Crystal; Space group; Theory; Result; expt.
La3BiSe2 (lanthanum bismuth selenide); P-3m1, trigonal; HSE06 hybrid DFT; calculated band gap 0.00 eV; -
Pd-Au-Sn compound Pd2Au2Sn; Imma, orthorhombic; r2SCAN meta-GGA; "states at the Fermi level per eV per atom of its element (Pd 4d) 0.33; states at the Fermi level per eV per atom of its element (Au 5d) 0.11; states at the Fermi level per eV per atom of its element (Sn 5s) 0.12; states at the Fermi level per eV per atom of its element (Sn 5p) 0.59"; -
Na2NiSe2; Cmc21; r2SCAN meta-GGA; "field gradient Vzz (Ni) -12.6 ×10²¹ V/m²; field gradient's asymmetry (Ni) 0.01; quadrupole coupling size (Ni) 49.4 MHz; highest NQR line (Ni) 24.7 MHz"; -
Rb4EuBr6; R-3c; r²SCAN+rVV10; "other spins edge below the valence band top 3.78 eV; other spins edge above the conduction band bottom 0.06 eV"; -
selenium disulphide; P1, triclinic; r²SCAN+rVV10; "nearest neighbours (S–S) 2.05 Å; nearest neighbours (Se–S) 2.22 Å"; -
BaRuAs (barium ruthenium arsenide); P4/nmm, tetragonal; r²SCAN+rVV10; "shear modulus 19.0 GPa; Young's modulus 48.2 GPa; Poisson ratio 0.27; density 6.08 g/cm³; hydrostatic bulk modulus 28.8 GPa; universal anisotropy index 8.1"; -
LiHg2(NO3)2; C2/m; r2SCAN meta-GGA; volume 14.0 Å³/atom; -
Y-Cu-Zn compound YCuZn4; Pmma, orthorhombic; r2SCAN meta-GGA; "absorption of a small sphere in water (400 to 700 nm) 14 μm²/μm³; absorption of a small sphere in water (700 to 1350 nm) 5.5 μm²/μm³"; -
Sr3InAs3 (strontium indium arsenide); Pnma, orthorhombic; r²SCAN+rVV10; mean electron mass 0.31 m_e; -
ScAgSn2; P4/mmm; r2SCAN meta-GGA; "reflectance (450 nm) 56 %; reflectance (550 nm) 64 %; reflectance (633 nm) 64 %; reflectance (650 nm) 63 %"; -
Y2FePuO8 (yttrium iron plutonium oxide); Cmmm, orthorhombic; r²SCAN+U; volume 13.6 Å³/atom; -
Sr2YCo2GaO7; Ima2, orthorhombic; r²SCAN+U; "field gradient Vzz (Sr) -3.71 ×10²¹ V/m²; field gradient's asymmetry (Sr) 0.98; quadrupole coupling size (Sr) 27.3 MHz; highest NQR line (Sr) 4.18 MHz; field gradient Vzz (Y) -3.94 ×10²¹ V/m²; field gradient's asymmetry (Y) 0.27"; -
Sb4O7; P-1; r2SCAN meta-GGA; bulk modulus 51 GPa; -
C8H7NdO9; P-1, triclinic; r²SCAN+rVV10; distance to the next valence band 0.00 eV; -
monazite-type lead(II) chromate; -; r2SCAN meta-GGA; "energy above hull 0.0 meV/atom; cohesive energy 4.71 eV/atom; density 6.09 g/cm³; formation energy with spin-orbit coupling -1.704 eV/atom"; cohesive energy 2519.2 kJ/mol (298 K), density 6.12 g/cm³ (monoclinic, 288 K), formation enthalpy -930.9 kJ/mol (298.15 K)
Li3La3InSi2; P-62m; r2SCAN meta-GGA; "permittivity at 633 nm (ε1) 4.4; permittivity at 633 nm (ε2) 20"; -
TlAg2InSe4 (thallium silver indium selenide); I-4, tetragonal; r²SCAN+rVV10; states at the Fermi level 0.003 per eV per atom; -
Cs2PuI2Cl4; I4/mmm, tetragonal; r²SCAN+rVV10 shifted to the HSE06 gap; "calculated onset above band gap 0.76 eV; onset of direct absorption at 10 per μm 3.17 eV; direct absorption at 589 nm 0.00 per μm; efficiency of an ideal solar cell 0.5 μm thick by direct absorption 6.3 %"; -
HfAu2Zn8; Immm; r2SCAN meta-GGA; states at the Fermi level 0.26 per eV per atom; -
BaZn2P2 (barium zinc phosphide); P-3m1, trigonal; r²SCAN shifted to the HSE06 gap; "refractive index at long wavelengths 3.12; electronic permittivity 9.76; refractive index at 589 nm 3.92; birefringence at long wavelengths 0.062; birefringence at 589 nm 0.487; onset of direct absorption at 1 per μm 1.98 eV"; -
CaIn2I2Br2; C2/m, monoclinic; r²SCAN+rVV10 shifted to the HSE06 gap; "refractive index at 589 nm (nearly perpendicular to the ab plane) 2.28; refractive index at 589 nm (along b) 2.31; refractive index at 589 nm (at 6° from a) 2.41"; -
Ti5VIr2; P-4m2; r2SCAN meta-GGA; "mean Bader charge (Ti) 1.04 e; mean Bader charge (V) 0.47 e; mean Bader charge (Ir) -2.84 e"; -
VB3 (vanadium boride); R-3m, rhombohedral; r2SCAN meta-GGA; "absorption of a small sphere in water (400 to 700 nm) 15 μm²/μm³; absorption of a small sphere in water (700 to 1350 nm) 5.1 μm²/μm³"; -
Pt-Zn compound PtZn2; Pnma, orthorhombic; r2SCAN meta-GGA; "states at the Fermi level per eV per atom of its element (Pt 5d) 0.17; states at the Fermi level per eV per atom of its element (Zn 3d) 0.006"; -
GaTeBr; Cmc21; HSE06 hybrid DFT; calculated band gap 2.92 eV; -
Pd8AgTe2 (palladium silver telluride); C2/m, monoclinic; r2SCAN meta-GGA; "absorption of a small sphere in water (400 to 700 nm) 17 μm²/μm³; absorption of a small sphere in water (700 to 1350 nm) 4.6 μm²/μm³"; -
(NH4)3Zr2(SO4)F9·2H2O; C2/m, monoclinic; r²SCAN+rVV10 shifted to the HSE06 gap; "refractive index at 589 nm (nearly perpendicular to the ab plane) 1.54; refractive index at 589 nm (at 5° from a) 1.55; refractive index at 589 nm (along b) 1.57"; -
Rb4CeAc3S8; R-3m; r²SCAN+rVV10 shifted to the HSE06 gap; "refractive index at 589 nm (across c) 2.00; refractive index at 589 nm (along c) 1.92"; -
LiTl2EuCl6 (lithium thallium europium chloride); P2_1/c, monoclinic; r²SCAN+rVV10; "nearest neighbours (Li–Cl) 2.54 Å; nearest neighbours (Eu–Cl) 2.68 Å; nearest neighbours (Tl–Cl) 3.17 Å"; -
Ac3Ga5SnO14; P321; r2SCAN meta-GGA; "nearest neighbours (Ga–O) 1.81 Å; nearest neighbours (Sn–O) 2.07 Å; nearest neighbours (Ac–O) 2.52 Å"; -
Ba6Bi3O; Cmc21; r²SCAN+rVV10; states at Fermi level with spin-orbit coupling 0.29 per eV per atom; -
La-Mg-In compound La2MgIn3; Fmmm, orthorhombic; r2SCAN meta-GGA; "electrons per atom (filled shells, In 5p) 2.3; band centre from the Fermi level (filled shells, In 5p) -1.95 eV"; -